First-principles data

[r2SCAN] CuPt-ordered GaAlAs₂, (112̄0)-oriented surface: surface energy γ = 0.79 J m-2